DFT results

Crystal & Symmetry & Case & Theory & Remark & Result \\
\hline
VHfN$_{2}$ & P$\bar{6}$m2, No. 187 & - & optB88-vdW & - & D(E) averaged from about 0.2 eV below to about 0.2 eV above E$_{F}$ 0.459 states/eV per atom; average electron speed at the Fermi level 3.143 10⁵ m/s \\
Ga5P2Bi3 & Imm2 & -4.5% biaxial strain in the (100) plane & GGA-PBE & doubtful & D(E) averaged from about 0.2 eV below to about 0.2 eV above E$_{F}$ 0.094 states/eV per atom \\
TiS2 & P-3m1 & - & GFN1-xTB (tight binding) & doubtful: it relaxed to a cell whose proportions differ from the given one's by over 8% & D(E) averaged from about 0.2 eV below to about 0.2 eV above E$_{F}$ 0.356 states/eV per atom; average electron speed at the Fermi level 1.004 10⁵ m/s \\
AgTe2Se & I4/mmm & -4.5% uniaxial strain along [001], other dimensions held & WC & - & D(E) averaged from about 0.2 eV below to about 0.2 eV above E$_{F}$ 0.496 states/eV per atom; average electron speed at the Fermi level 7.350 10⁵ m/s; uniaxial stress (tension positive) -7.005 GPa \\
AuCu$_{2}$Ag & P3m1, No. 156 & -2.4% biaxial strain parallel to (10$\bar{1}$0) & GGA-PBEsol & - & D(E) averaged from about 0.2 eV below to about 0.2 eV above E$_{F}$ 0.290 states/eV per atom; average electron speed at the Fermi level 11.18 10⁵ m/s \\
L11 NiCu & R-3m & at 1.5 GPa & PW91 & - & D(E) averaged from about 0.2 eV below to about 0.2 eV above E$_{F}$ 0.833 states/eV per atom; average electron speed at the Fermi level 3.567 10⁵ m/s \\
NiPdGe & P3m1, No. 156 & +0.8% biaxial strain parallel to (0001) & AM05 & - & D(E) averaged from about 0.2 eV below to about 0.2 eV above E$_{F}$ 0.543 states/eV per atom \\
Cu3GaN & Pm-3m & at 10 GPa & WC & - & D(E) averaged from about 0.2 eV below to about 0.2 eV above E$_{F}$ 0.362 states/eV per atom \\
PtCo$_{3}$Fe$_{2}$ & Cmmm, No. 65 & - & GGA-PBEsol & - & D(E) averaged from about 0.2 eV below to about 0.2 eV above E$_{F}$ 0.860 states/eV per atom; spin polarisation near the Fermi level -63.21 %; largest on-site spin moment 2.718 μ_B \\
ZnCuO$_{2}$ & R3m, No. 160 & - & DFT-LDA & - & D(E) averaged from about 0.2 eV below to about 0.2 eV above E$_{F}$ 0.676 states/eV per atom \\
Sn$_{2}$CuAgNi$_{4}$ & R$\bar{3}$m, No. 166 & under uniaxial strain of +1.6% in the [1$\bar{1}$00] direction & GGA-PBE & - & D(E) averaged from about 0.2 eV below to about 0.2 eV above E$_{F}$ 0.575 states/eV per atom; E$_{strained}$ − E$_{unstrained}$ 0.477 meV per atom; uniaxial stress (tension positive) 0.493 GPa \\
rock-salt YSe & Fm-3m & - & r²SCAN+SOC & - & D(E) averaged from about 0.2 eV below to about 0.2 eV above E$_{F}$ 0.493 states/eV per atom; average electron speed at the Fermi level 8.527 10⁵ m/s \\
SnMg$_{2}$ & P6$_{3}$/mmc, No. 194 & fixed Ti$_{2}$Sn cell & DFT-LDA & doubtful & D(E) averaged from about 0.2 eV below to about 0.2 eV above E$_{F}$ 0.243 states/eV per atom \\
β′-AgZn & Pm-3m & +2% uniaxial strain along [111] & r²SCAN & - & D(E) averaged from about 0.2 eV below to about 0.2 eV above E$_{F}$ 0.236 states/eV per atom; average electron speed at the Fermi level 15.10 10⁵ m/s; E$_{strained}$ − E$_{unstrained}$ 3.343 meV per atom; uniaxial stress (tension positive) 3.287 GPa \\
VTaZrSc & Pmm2, No. 25 & +0.75% biaxial strain parallel to (001) & PW91 & - & D(E) averaged from about 0.2 eV below to about 0.2 eV above E$_{F}$ 1.087 states/eV per atom; average electron speed at the Fermi level 3.129 10⁵ m/s \\
GaPNSb & P3m1, No. 156 & - & LAK & - & D(E) averaged from about 0.2 eV below to about 0.2 eV above E$_{F}$ 0.228 states/eV per atom; average electron speed at the Fermi level 13.09 10⁵ m/s \\
PtZrAs$_{2}$Cl$_{2}$ & P2/m, No. 10 & at 4.5 GPa & GGA-PBE & - & D(E) averaged from about 0.2 eV below to about 0.2 eV above E$_{F}$ 0.374 states/eV per atom \\
ZnGeSn2N4 & I-4 & -2.4% biaxial strain in the (001) plane & GGA-PBEsol & - & D(E) averaged from about 0.2 eV below to about 0.2 eV above E$_{F}$ 0.225 states/eV per atom; E$_{strained}$ − E$_{unstrained}$ 7.153 meV per atom; mean in-plane normal stress in the tension-positive convention -3.147 GPa \\
Ni$_{2}$FeMn & C2/m, No. 12 & +2% axial strain along [100] at fixed cross-section & AM05 & not the ground state & D(E) averaged from about 0.2 eV below to about 0.2 eV above E$_{F}$ 1.517 states/eV per atom; average electron speed at the Fermi level 2.190 10⁵ m/s; spin polarisation near the Fermi level -0.06 %; largest on-site spin moment 2.286 μ_B \\
Al$_{5}$Cu$_{2}$Ag$_{2}$Rh & Cm, No. 8 & - & GGA-PBE & - & D(E) averaged from about 0.2 eV below to about 0.2 eV above E$_{F}$ 0.262 states/eV per atom \\
WNb$_{3}$S$_{4}$Se$_{4}$ & - & two-dimensional crystal, in-plane uniaxial ε = +3%, ⊥ shortest lattice translation & DFT-LDA & - & D(E) averaged from about 0.2 eV below to about 0.2 eV above E$_{F}$ 0.637 states/eV per atom; E$_{strained}$ − E$_{unstrained}$ 8.329 meV per atom; uniaxial membrane stress (negative in compression) 2.973 N/m \\
Sn$_{2}$Bi$_{3}$Cu$_{3}$ & P4mm, No. 99 & - & RPBE & - & D(E) averaged from about 0.2 eV below to about 0.2 eV above E$_{F}$ 0.468 states/eV per atom \\
WC-type MoC & - & under uniaxial strain of +1% in the [0001] direction & GGA-PBE & - & D(E) averaged from about 0.2 eV below to about 0.2 eV above E$_{F}$ 0.218 states/eV per atom; average electron speed at the Fermi level 5.383 10⁵ m/s; E$_{strained}$ − E$_{unstrained}$ 2.479 meV per atom; uniaxial stress (tension positive) 7.847 GPa \\
C54-TiSi$_{2}$ & - & -1% biaxial strain parallel to (001) & WC & - & D(E) averaged from about 0.2 eV below to about 0.2 eV above E$_{F}$ 0.372 states/eV per atom \\